Calculated properties

AcPuSe2 [R-3m]
functional: r2SCAN+rVV10
E_f: -2.0 eV/atom